Calculated properties

hydroxylated α-cristobalite SiO2(101) (single silanols, 4.9 OH/nm²), band of the antisymmetric Si-C stretch of CH3 bonded to Si (mixed with the motion of the slab's own bonds; rock of CH3 bonded to Si; 2 modes per cell) at the reacting site before the step O-SiMe3* + MoO2Cl2 → O-MoO2Cl* + SiMe3Cl (earlier: SiMe3(NMe2) binds at O-H and loses NMe2 as HNMe2), simulation cell of 1.6 nm² | r2SCAN+rVV10 | mean length of the stretching bonds 1.859 Å | Cartesian force constant between the bond's two atoms (along the bond) 15.3 eV/Å²